Computed values

[r²SCAN] In₃CuLa₃ in No. 12: mean Bader charge on lanthanum atoms = 1.34 e, mean Bader charge on copper atoms = -0.71 e, mean Bader charge on indium atoms = -1.11 e
[r²SCAN+rVV10] Ba2Pd2Bi in Immm: B_0 = 53 GPa
[r²SCAN+rVV10] C10H6AgNO2 in C2/c: stiffness coefficient c46 = -8.6 GPa
[r²SCAN+rVV10] K3Ho2YSe6 in C2/m: atomic volume = 28.2 Å^3/atom
[r²SCAN shifted to the HSE06 gap] RbLuSe₂O₈ in No. 12: refractive index along the b axis at 589 nm = 1.62, refractive index at 589 nm normal to the bc plane = 1.62, refractive index n_c at 589 nm = 1.65
[r²SCAN] AlIr₄Sc₃ in No. 47: N(E_F) including spin-orbit coupling = 0.10 per eV per atom, cohesive energy with SOC = 6.21 eV per atom
[r²SCAN] Pd₇MgAs₂Te₂ in No. 139: ρλ figure of merit along the worst transport axis = 27.5 ×10⁻¹⁶ Ω m²
[r²SCAN] RhSc₄Te in No. 62: N(E_F) including spin-orbit coupling = 0.70 per eV per atom